Simulation summary

* brookite TiO2(111) (Pbca, free-standing slab, 4 cation layers), indexed on a 9.2 × 5.4 × 5.1 Å cell, with 7 H2O taken up on each face per 74 Å² cell: r2SCAN+rVV10 (remark: not checked against measurements; these methods wrongly put other TiO2 phases below rutile) energy with respect to bulk rutile (P42/mnm) and gas-phase H2O at 0 K -148.2 meV per cation, E_rel of the parent bulk (ref. bulk rutile, P42/mnm) -15.8 meV per cation